{"compound": "KO3Br", "system": "(11-20) film, about 12 Å thick, with Se for the outermost O", "method": "r2SCAN meta-GGA", "ionization potential (IP) [eV]": 6.11}
{"compound": "A-type Y2O3", "space_group": "P-3m1", "system": "(11-20) surface, 7.3 Å film", "method": "GGA-PBEsol", "ionization potential (IP) [eV]": 4.39}